First-principles data

We ran PBEsol on MnCo2Ge (space group Fm-3m) (+1.6% biaxial strain in the (001) plane) (remark: doubtful: two programs disagree under PBEsol) and found that its RI at 589 nm is 4.502 and its k (589 nm) is 3.639.
We ran r2SCAN on orthorhombic MnAu$_5$ (space group Pmmn) (non-spin-polarized) (remark: doubtful: two programs disagree under PBEsol) and found that its RI at 589 nm is 3.099 and its RI at 193 nm is 1.368.
When hexagonal Pt$_3$C (space group P6$_3$22) is calculated with PBEsol (remark: doubtful: two programs disagree under PBEsol), the RI at 589 nm is 3.068, the k (589 nm) is 2.779 and the RI at 193 nm is 2.052.
When orthorhombic AlBiSe (space group Pnma) is calculated with LAK (remark: doubtful), the RI at 589 nm is 3.650 and the k (589 nm) is 0.377.
We ran PBEsol on IrAlO4 (space group I41md) and found that its RI at 589 nm is 2.250 and its RI at 193 nm is 2.462.
We ran r2SCAN on monoclinic MgBi$_2$O$_6$ (space group C2/m) (remark: doubtful: two programs disagree under PBEsol) and found that its RI at 589 nm is 2.516 and its k (193 nm) is 0.605.
When Au3Ge (space group Pmmn) is calculated with r2SCAN (remark: doubtful), the RI at 589 nm is 2.870.
We ran MS1 on tetragonal TaNbRh$_6$ (space group P4/mmm) (-4.5% (001) biaxial strain) (remark: doubtful) and found that its RI at 589 nm is 5.288.